First-principles data

At the MS1 level, Ti3Cr2C2N3 (I4mm) shows a magnetization M of 0.51 μ_B/atom.